Simulation summary

[r2SCAN-D4//ωB97X-D3(BJ)] metathesis reaction HfCl₄ + Si₂H₆ → HfHCl₃ + SiH₃SiH₂Cl in the gas phase (remark: not checked against measurements): reaction enthalpy at 298 K = 119.2 kJ/mol